a-InGaZnO4 (low density, 4.75 g/cc), O atom (bonded to 1 In and 2 Ga at 1.84 to 2.11 Å) (the higher in coupling of 2 such), defect-free, quenched sample 5 / LAK on r2SCAN geometries (remark: such values missed their lab check; a learned potential made the glass) / oxygen-17 quadrupolar coupling C_Q 4.83 MHz